Simulation summary

crystal  symmetry  case  theory  remark  calculated band gap [eV]
Ge3S2Te4  P3m1  at 2 GPa  HSE  -  0.00
Fe4Ni5Pt  Amm2  -  HSE  -  0.00
Sr4ZnCdO6  C2/m  at 6 GPa  HSE  -  2.24
LuCuCoP2  I-4m2  on the lattice of LaCuCoP2  PBEsol+DMFT  -  0.00
In2Al3AsBi4  R3m  -  GGA-PBEsol  -  0.00
ScAsS2  C2/c  -  OFR2  -  0.00
CuAgGa4As2Te4  C222  at 2 GPa  HSE  -  0.87
VCo4Ga3  Cmcm  -  r2SCAN+rVV10  -  0.00
Ca2MnSbO6  C2/m  +3.6% shear strain between [001] and [010]  PBEsol+DMFT  not the ground state  1.85
NaYbF3  Pm-3m  -  HSE  4f levels left out  7.11
Mg2OS  Pmmn  -  HSE  -  4.31
NbVO5  P4/nmm  -  sX-LDA  -  2.96
Cu4Sb4Se3STe4  Pm  -3% biaxial strain in the (001) plane, other dimensions held  r2SCANh  -  0.99
DyNi2Pb  Fm-3m  -  PBEsol+SOC  -  0.00
FeNiSi  P6_3/mmc  -  mBEEF  -  0.00
LaLuSi2  Amm2  -  DFT-LDA  -  0.00